{"compound": "ScTiCo4", "space_group": "F-43m", "method": "PBEsol", "volume [Å³/atom]": 12.2}